a NbGa₂Al(101) slab (space group I-4m2) (Ga termination above Al and, on the other side, Ga termination above Nb) was studied in r2SCAN, where its average surface energy equals 1.93 J/m² and its mean direction-averaged surface stress (tensile positive) equals 1.6 N/m.
a Zr₄CO(10-1) slab (space group P2/m) (Zr termination above C and, on the other side, Zr termination above O) was studied in r2SCAN, where its average surface energy equals 1.84 J/m² and its mean direction-averaged surface stress (tensile positive) equals 1.8 N/m.
an In₂SbAs(001) slab (space group P-4m2) (a half layer of In termination above As and, on the other side, a half layer of In termination above Sb) was studied in r2SCAN+rVV10, where its average surface energy equals 0.74 J/m² and its mean direction-averaged surface stress (tensile positive) equals 0.4 N/m.
Within r2SCAN, the (11-1) surface of Cu2ZnSnSeS3 (space group P1) (ending in Se over CuZn and, on the other side, ending in SnS2 over Cu) is found to have an average surface energy of 0.54 J/m² and a mean direction-averaged surface stress (tensile positive) of 0.5 N/m.
Within r2SCAN, the (111) surface of Sr6Mg23 (space group Fm-3m) (ending in Mg over 3 Mg and, on the other side, ending in 3 Mg over 3 Sr) is found to have an average surface energy of 0.68 J/m² and a mean direction-averaged surface stress (tensile positive) of 0.4 N/m.
Within r2SCAN, a Co₂GaAl(100) slab (space group P4/mmm) (CoGa termination above CoAl and, on the other side, CoAl termination above CoGa) is found to have an average surface energy of 2.00 J/m² and a mean direction-averaged surface stress (tensile positive) of 2.4 N/m.
Within r2SCAN, the (10-11) surface of CuGeAsS (space group R3m) (ending in half a plane of Cu over As and, on the other side, ending in half a plane of Cu over S) is found to have an average surface energy of 0.81 J/m² and a mean direction-averaged surface stress (tensile positive) of 0.5 N/m.
Within r2SCAN+U, a Sr₂VO(PO₄)₂(10-1) slab (space group Cc) (2 O termination above O and, on the other side, 2 O termination above 2 O and Sr₂VOP₂) is found to have an average surface energy of 0.63 J/m², an offset of the empty surface band minimum below the bulk CBM of 0.54 eV and a mean direction-averaged surface stress (tensile positive) of 1.1 N/m.
The (10-11) surface of Hf2VFe3 (space group R-3m) (ending in Hf over Fe and, on the other side, ending in VFe2 over Hf) was studied in r2SCAN, where its average surface energy equals 2.57 J/m² and its mean direction-averaged surface stress (tensile positive) equals 1.3 N/m.
a Ca₂CuF₈(110) slab (space group C2/m) (F termination above F and Cu and, on the other side, F termination above Ca) was studied in r2SCAN (remark: The electron affinity lies outside the usual range, so it may be wrong), where its average surface energy equals 0.57 J/m² and its mean direction-averaged surface stress (tensile positive) equals 0.3 N/m.
a Sr₂Ni₃CuSi₂(0001) slab (space group P3m1) (a half layer of Sr termination above Ni and, on the other side, a half layer of Sr termination above Cu) was studied in r2SCAN, where its average surface energy equals 1.06 J/m² and its mean direction-averaged surface stress (tensile positive) equals 0.7 N/m.
Within r2SCAN, a Pr₂Ni₅B₄(001) slab (space group C2/m) (Ni termination above Pr and, on the other side, Pr termination above B) is found to have an average surface energy of 1.45 J/m² and a mean direction-averaged surface stress (tensile positive) of 1.8 N/m.